Simulation summary

| Compound | Case | Method | Remark | Result |
|---|---|---|---|---|
| lone molybdenum atom on a free-standing one-layer 1T-TiS2 membrane with one missing S atom in the top face | at the saddle point for penetration through the sheet | r2SCAN+rVV10 | - | deformation energy of the sheet 3.21 eV |
| single antimony adatom on suspended monolayer WS2 (1H polytype) without defects | at the saddle point for penetration through the sheet | r2SCAN+rVV10 | - | deformation energy of the sheet 9.15 eV |
| single Y atom on freestanding 1H-MoS2 monolayer with an S divacancy formed by removing the top and bottom S atoms of one column | at the saddle point for penetration through the sheet | r2SCAN+rVV10 | - | deformation energy of the sheet 5.30 eV |
| one Cs atom on free-standing graphene with a four-atom vacancy (one C plus its three nearest neighbours removed) whose 6 rim atoms each carry one H | at the saddle point for penetration through the sheet | r2SCAN+rVV10 | - | deformation energy of the sheet 2.05 eV |
| single Cu atom on a freestanding hexagonal-phase SiO2 bilayer, pristine | at the saddle point for penetration through the sheet | r2SCAN+rVV10 | - | deformation energy of the sheet 0.04 eV |
| one He atom on free-standing graphene with a divacancy | at the transition state for permeation | r2SCAN+rVV10 | - | deformation energy of the sheet 0.38 eV; net spin moment 0.00 μB |
| Sb adatom on suspended graphene with a double vacancy in which 4 of the edge carbons are substituted by O | at the saddle point for penetration through the sheet | r2SCAN+rVV10 | - | deformation energy of the sheet 4.29 eV |
| Cs single atom + V_S(top) in free-standing 1H-NbS2 monolayer | at the saddle point for penetration through the sheet | rev-vdW-DF2 | - | deformation energy of the sheet 5.22 eV |
| one Mo atom on free-standing monolayer 1H-MoS2 with one S vacancy in the upper face, at 2% biaxial tension | at the transition state for passing through | r2SCAN+rVV10 | the top is a crossing of two electronic states | deformation energy of the sheet 2.99 eV |
| one Pd atom on a free-standing h-BN sheet, one layer thick, with a 21.8° grain boundary built from 5-7 dislocation cores with B-B bonds | at the saddle point for penetration through the sheet | r2SCAN+rVV10 | - | deformation energy of the sheet 7.01 eV |
| single Nb atom on freestanding 1H-TaS2 monolayer with an S divacancy formed by removing the top and bottom S atoms of one column | at the saddle point for penetration through the sheet | rev-vdW-DF2 | - | deformation energy of the sheet 2.75 eV |
| one Ar atom on free-standing monolayer 1H-WS2 with two S vacancies, one in each face and as close as they can be | at the transition state for permeation | r2SCAN+rVV10 | bonds of the sheet break open; new bonds form within the sheet; an electronic state is unsure | deformation energy of the sheet 5.57 eV; net spin moment 0.00 μB |
| single rhenium adatom on suspended monolayer TaS2 (1H polytype) without defects | at the saddle point for penetration through the sheet | rev-vdW-DF2 | - | deformation energy of the sheet 5.09 eV |
| one Hf atom on free-standing pristine monolayer 1T-SnS2 | at the transition state for passing through | r2SCAN+rVV10 | - | deformation energy of the sheet 7.02 eV |
| single calcium adatom on suspended monolayer MoS2 (1H polytype) without defects | at the saddle point for penetration through the sheet | r2SCAN+rVV10 | - | deformation energy of the sheet 7.93 eV |
| Mg single atom + V_S(top) in free-standing 1H-TaS2 monolayer | at the saddle point for penetration through the sheet | rev-vdW-DF2 | - | deformation energy of the sheet 4.07 eV |
| single Ti atom on free-standing monolayer 1H-MoSe2 with one Se of the top layer substituted by O | at the saddle point for penetration through the sheet | r2SCAN+rVV10 | - | deformation energy of the sheet 5.62 eV |
| single Pt adatom on a free-standing pristine InSe monolayer | at the saddle point for penetration through the sheet | r2SCAN+rVV10 | - | deformation energy of the sheet 1.15 eV |
| one Co atom on free-standing monolayer GaS with one S vacancy in the upper face | at the transition state for passing through | r2SCAN+rVV10 | - | deformation energy of the sheet 0.93 eV |
| one K atom on suspended single-layer 1H-MoS2 containing one Mo vacancy | at the saddle point for penetration through the sheet | r2SCAN+rVV10 | - | deformation energy of the sheet 2.29 eV |
| lone aluminum atom on a free-standing one-layer 1T-ZrS2 membrane with one missing S atom in the top face | at the saddle point for penetration through the sheet | r2SCAN+rVV10 | - | deformation energy of the sheet 1.49 eV |
| single potassium adatom on suspended monolayer MoSe2 (1H polytype) without defects | at the saddle point for penetration through the sheet | r2SCAN+rVV10 | - | deformation energy of the sheet 6.49 eV |
| one Co adatom on unsupported graphene with a double vacancy whose 4 dangling bonds are each capped by one H | at the saddle point for penetration through the sheet | r2SCAN+rVV10 | - | deformation energy of the sheet 3.11 eV |
| one Ru atom on free-standing monolayer 1H-MoSe2 with two neighbouring empty Se columns | at the transition state for passing through | r2SCAN+rVV10 | - | deformation energy of the sheet 2.65 eV |